DFT results

a-Al2O3 covered by Ir3Ti
functional: r2SCAN
remark: a learned potential made the glass
work function Φ of the detached electrode: 4.30 eV
unrelaxed Wad: 1.94 J m⁻²

PtSr on amorphous HfO2
functional: r2SCAN
remark: a learned potential made the glass
work function Φ of the detached electrode: 2.49 eV
unrelaxed Wad: 2.34 J m⁻²

IrSr on amorphous Al2O3
functional: r2SCAN
remark: a learned potential made the glass
work function Φ of the detached electrode: 2.48 eV
unrelaxed Wad: 1.64 J m⁻²

a-HfSiO4 covered by NiPt
functional: r2SCAN
remark: a learned potential made the glass
work function Φ of the detached electrode: 4.92 eV
unrelaxed Wad: 0.920 J m⁻²

a-HfO2 covered by Pt3Be
functional: r2SCAN
remark: a learned potential made the glass
work function Φ of the detached electrode: 4.91 eV
unrelaxed Wad: 2.00 J m⁻²

Pt3Co on amorphous HfSiO4
functional: r2SCAN
remark: a learned potential made the glass
work function Φ of the detached electrode: 5.24 eV
unrelaxed Wad: 0.880 J m⁻²

a-HfSiO4 covered by AuBa
functional: r2SCAN
remark: a learned potential made the glass
work function Φ of the detached electrode: 2.29 eV
unrelaxed Wad: 1.68 J m⁻²

PtSi3 on amorphous HfO2
functional: r2SCAN
remark: a learned potential made the glass
work function Φ of the detached electrode: 4.76 eV
unrelaxed Wad: 2.30 J m⁻²

a-HfO2 covered by Ni
functional: r2SCAN
remark: a learned potential made the glass
work function Φ of the detached electrode: 4.34 eV
unrelaxed Wad: 2.05 J m⁻²

a-ZrO2 covered by Ca3Pt
functional: r2SCAN
remark: a learned potential made the glass
work function Φ of the detached electrode: 2.85 eV

a-HfO2 covered by Ag
functional: r2SCAN
remark: a learned potential made the glass
work function Φ of the detached electrode: 4.01 eV
unrelaxed Wad: 0.515 J m⁻²

a-HfO2 covered by NiPt
functional: r2SCAN
remark: a learned potential made the glass
work function Φ of the detached electrode: 4.74 eV
unrelaxed Wad: 1.84 J m⁻²

a-HfO2 covered by Ir3Ti
functional: r2SCAN
remark: a learned potential made the glass
work function Φ of the detached electrode: 4.19 eV
unrelaxed Wad: 2.60 J m⁻²

a-HfO2 covered by Sc3Au
functional: r2SCAN
remark: a learned potential made the glass
work function Φ of the detached electrode: 3.11 eV
unrelaxed Wad: 4.03 J m⁻²

a-Al2O3 covered by BaW
functional: r2SCAN
remark: a learned potential made the glass
work function Φ of the detached electrode: 2.28 eV
unrelaxed Wad: 2.16 J m⁻²

a-Al2O3 covered by SbTa
functional: r2SCAN
remark: a learned potential made the glass
work function Φ of the detached electrode: 4.52 eV
unrelaxed Wad: 0.194 J m⁻²

AlW on amorphous HfO2
functional: r2SCAN
remark: a learned potential made the glass
work function Φ of the detached electrode: 4.27 eV
unrelaxed Wad: 2.20 J m⁻²

a-Al2O3 covered by Os3Ti
functional: r2SCAN
remark: a learned potential made the glass
work function Φ of the detached electrode: 3.97 eV
unrelaxed Wad: 2.73 J m⁻²

a-HfO2 covered by Al3Tl
functional: r2SCAN
remark: a learned potential made the glass
work function Φ of the detached electrode: 4.12 eV
unrelaxed Wad: 1.94 J m⁻²

LaTa on amorphous HfSiO4
functional: r2SCAN
remark: a learned potential made the glass
work function Φ of the detached electrode: 2.67 eV
unrelaxed Wad: 2.09 J m⁻²

a-HfSiO4 covered by Al3Ca
functional: r2SCAN
remark: a learned potential made the glass
work function Φ of the detached electrode: 2.81 eV
unrelaxed Wad: 1.55 J m⁻²

a-ZrO2 covered by AuPt
functional: r2SCAN
remark: a learned potential made the glass
work function Φ of the detached electrode: 5.25 eV
unrelaxed Wad: 0.971 J m⁻²

TiSi3 on amorphous HfO2
functional: r2SCAN
remark: a learned potential made the glass
work function Φ of the detached electrode: 4.32 eV
unrelaxed Wad: 1.82 J m⁻²

Au3Sr on amorphous ZrO2
functional: r2SCAN
remark: a learned potential made the glass
work function Φ of the detached electrode: 2.65 eV
unrelaxed Wad: 1.72 J m⁻²

a-HfO2 covered by Sc3Pt
functional: r2SCAN
remark: a learned potential made the glass
work function Φ of the detached electrode: 3.13 eV
unrelaxed Wad: 3.91 J m⁻²

a-HfO2 covered by AuBa
functional: r2SCAN
remark: a learned potential made the glass
work function Φ of the detached electrode: 2.32 eV
unrelaxed Wad: 2.06 J m⁻²

a-ZrO2 covered by Pt3Ti
functional: r2SCAN
remark: a learned potential made the glass
work function Φ of the detached electrode: 4.57 eV
unrelaxed Wad: 2.02 J m⁻²

MnRu on amorphous ZrO2
functional: r2SCAN
remark: a learned potential made the glass
work function Φ of the detached electrode: 4.40 eV
unrelaxed Wad: 2.28 J m⁻²

a-Al2O3 covered by Ta3Ir
functional: r2SCAN
remark: a learned potential made the glass
work function Φ of the detached electrode: 4.05 eV
unrelaxed Wad: 2.69 J m⁻²

a-ZrO2 covered by Sr
functional: r2SCAN
remark: a learned potential made the glass
work function Φ of the detached electrode: 2.58 eV

a-ZrO2 covered by PtRu
functional: r2SCAN
remark: a learned potential made the glass
work function Φ of the detached electrode: 4.95 eV
unrelaxed Wad: 1.80 J m⁻²

La on amorphous Al2O3
functional: r2SCAN
remark: a learned potential made the glass
work function Φ of the detached electrode: 2.75 eV